Calculated properties

Crystal & Space group & Method & Result \\
\hline
hexagonal Mg$_2$PtSi & P6$_3$/mmc, #194 & r2SCAN & solar absorptance α$_s$ (flat surface) 52 %; plasmonic FOM (−Re ε/Im ε) at 633 nm 0.00; R at 633 nm 48 %; luminous transmittance in daylight (10 nm film) 26 %; reflectivity difference ΔR between polarisations at λ = 633 nm 8 points; imaginary part of the interband dielectric function averaged over 800–2500 nm 8.4 \\
TlLa5Te8 & I-4 & r2SCAN & ρ 6.80 g/cm^3; decomposition energy ΔE$_d$ (compound minus competing phases) 7 meV atom⁻¹; crystal binding energy relative to isolated atoms 4.58 eV/atom \\
Sr2TiGeO6 & Fm-3m & HSE06 & calculated direct band gap 4.40 eV \\
Ba3AsBr3 & P2/m & r2SCAN+rVV10 & ρ 4.57 g/cm^3; crystal binding energy relative to isolated atoms 4.16 eV/atom \\